Calculated properties

At the r2SCAN on HSE06 geometries level, a niobium–gallium defect pair (Nb_Sn–Ga_Sn) in rutile tin dioxide (P4_2/mnm) (charge +1, spin 1/2, about Cs symmetry, nucleus: Sn with 6 O at 2.05 to 2.09 Å, 4.72 Å from the atom with the most spin, mean of 2 alike) (remark: the isotropic part lacks core polarization) shows an a_iso(¹¹⁹Sn) of 37.6 MHz and an axial component b of the tin-119 hyperfine tensor (A∥ = A_iso + 2b) of -0.71 MHz.